Q: What does HSE06 give for Sn replacing Pb (site 1 of 3) in Pb6S2Se3Te (space group P-3m1) (1 out of 24) (remark: doubtful: the cells may differ in a second way, such as a distortion that only some of them made, so their differences needn't come from the stated change)?
A: The calculated widest gap in the density of states around EF is 0.709 eV and the calculated energy gap between occupied and unoccupied states is 0.709 eV.